Simulation summary

r2SCAN+DMFT on the frontier bands at 600 K predicts that CaO4V2 [Fddd] has an instantaneous local magnetic moment along one axis from DMFT on the frontier bands of 1.99 μB.
r2SCAN+DMFT on the frontier bands at 600 K predicts that O4VZn2 [Imma] has an instantaneous local magnetic moment along one axis from DMFT on the frontier bands of 1 μB.
r2SCAN+DMFT on the frontier bands at 300 K predicts that pyrochlore Lu2V2O7 [Fd-3m] (bands: r2scan, kelvin: 300) has an instantaneous local magnetic moment along one axis from DMFT on the frontier bands of 1 μB.